| compound | symmetry | functional | result | experiment |
|---|---|---|---|---|
| YPt7Ge2 | I4/mmm | DFT-r2SCAN | absorption cross section per unit volume of a small sphere in water from 400 to 700 nm 12 μm²/μm³; absorption cross section per unit volume of a small sphere in water from 700 to 1350 nm 5.3 μm²/μm³ | - |
| Pd9Au2Sn | P4/mmm, #123 | DFT-r2SCAN | imaginary part of the interband dielectric function at 3 eV 10; imaginary part of the interband dielectric function at 5 eV 5.4 | - |
| La2Pd4AlSi3 | P-4m2, #115 | DFT-r2SCAN | magnitude of CQ(Al) 5.79 MHz; max. NQR freq. (Al) 1.74 MHz | - |
| Pd2Be | I4/mmm, #139 | DFT-r2SCAN | Pd 4d contribution to N(EF) in states per eV per Pd atom 0.26 | - |
| ScAg3Zn8 | P3m1, #156 | DFT-r2SCAN | R(450 nm) 58 %; R(550 nm) 62 %; R(633 nm) 65 %; R(650 nm) 65 % | - |
| PtAl6Si2 | P-62m | DFT-r2SCAN | Fermi-level density of states g(EF) in the presence of SOC 0.23 per eV per atom; cohesive energy with SOC 4.24 eV atom⁻¹ | - |
| Na2PaUO6 | P21/c, #14 | DFT-r2SCAN | magnetic moment at the U site 0.90 Bohr magnetons | - |
| C10H10CuN4O6 | P21/c | r²SCAN+rVV10 | E_above_hull 250 meV/atom; E_coh per atom 4.92 eV atom⁻¹; ρ_calc 2.05 g/cm3 | - |
| V4Mo | R-3m, #166 | DFT-r2SCAN | Re εr at 633 nm wavelength 0.19; optical dielectric constant (imaginary part, 633 nm) 26 | - |
| BaSn2S3 | Pm, #6 | r²SCAN+rVV10 | E_above_hull 53 meV/atom; E_coh per atom 4.22 eV atom⁻¹; ρ_calc 4.88 g/cm3; formation energy with SOC -1.145 eV atom⁻¹ | BaSn2S3 (β, orthorhombic): density = 5.055 g/cm³ (powder, calculated from X-ray cell) |
| Sc2RhGe | P21/m, #11 | DFT-r2SCAN | E_form -0.93 eV atom⁻¹ | - |
| ZrSiSb2 | Pm, #6 | DFT-r2SCAN | lightness in the CIE L*a*b* color space 79; CIELAB red-green coordinate a* 2; CIELAB yellow-blue coordinate b* 1; C* 2 | - |